{"compound": "CaNi2Si", "space_group": "P63/mmc", "method": "r²SCAN", "ΔE_f [eV atom⁻¹]": -0.55}
{"compound": "FeCH3PO3·H2O", "space_group": "#4", "method": "r2SCAN+rVV10", "ΔE_f [eV atom⁻¹]": -1.17}
{"compound": "strontium thulium gallium selenide Sr2TmGaSe5", "space_group": "#36", "method": "r2SCAN+rVV10", "ΔE_f [eV atom⁻¹]": -1.89}
{"compound": "InTa2Se4", "space_group": "P63/mmc", "method": "r2SCAN+rVV10", "ΔE_f [eV atom⁻¹]": -0.82}
{"compound": "MgTe", "space_group": "F-43m", "system": "no spin", "expt.": "MgTe (wurtzite, P63mc): formation enthalpy -1.085 eV/atom (298 K)", "method": "r2SCAN+rVV10", "ΔE_f [eV atom⁻¹]": -1.03}
{"compound": "N3SiTi4", "space_group": "#194", "method": "r²SCAN", "ΔE_f [eV atom⁻¹]": -1.62}
{"compound": "rock-salt SeY", "method": "r²SCAN", "ΔE_f [eV atom⁻¹]": -2.01}
{"compound": "silver scandium chloride Ag3ScCl6", "space_group": "#148", "method": "r²SCAN", "ΔE_f [eV atom⁻¹]": -1.35}
{"compound": "Hf3O8Si", "space_group": "#121", "method": "r²SCAN", "ΔE_f [eV atom⁻¹]": -3.57}
{"compound": "Ge2Te3", "space_group": "#162", "method": "r2SCAN+rVV10", "ΔE_f [eV atom⁻¹]": -0.03}
{"compound": "CdCu2SSe3Si", "space_group": "#31", "method": "r²SCAN", "ΔE_f [eV atom⁻¹]": -0.52}
{"compound": "natisite-type Li2O5SiV", "method": "HSE06", "ΔE_f [eV atom⁻¹]": -2.66}
{"compound": "mercury beryllium selenide HgBeSe2", "space_group": "#122", "method": "HSE06", "ΔE_f [eV atom⁻¹]": -0.60}
{"compound": "ordered Ta0.2Nb0.8C", "space_group": "#166", "method": "r²SCAN", "ΔE_f [eV atom⁻¹]": -0.65}
{"compound": "ilmenite-type MnO3Zn", "method": "HSE06", "ΔE_f [eV atom⁻¹]": -1.62}
{"compound": "F10O2Sn3Sr", "space_group": "#12", "method": "r2SCAN+rVV10", "ΔE_f [eV atom⁻¹]": -2.92}